Computed values

Ti<sub>5</sub>Al<sub>2</sub>Sn (space group I4/mmm)
functional: r2SCAN
mean atomic volume: 17.0 Å^3/atom

LaIrAuGe<sub>2</sub> (space group P4/nmm)
functional: r2SCAN
mean atomic volume: 19.9 Å^3/atom

Ca4PtGa3 (space group Pmm2)
functional: r2SCAN
mean atomic volume: 25.4 Å^3/atom

V<sub>3</sub>MoO<sub>6</sub> (space group R3)
functional: r2SCAN+U
mean atomic volume: 10.6 Å^3/atom

AgGa<sub>11</sub>Sn (space group C2/m)
functional: r2SCAN
mean atomic volume: 19.4 Å^3/atom

C<sub>12</sub>H<sub>14</sub>O<sub>4</sub>S<sub>3</sub> (space group P-1)
functional: r2SCAN+rVV10
mean atomic volume: 9.8 Å^3/atom

Fe<sub>2</sub>AuO (space group Ima2)
functional: r2SCAN
mean atomic volume: 13.4 Å^3/atom

Mg<sub>2</sub>RhAg (space group P4/mmm)
functional: r2SCAN
mean atomic volume: 16.3 Å^3/atom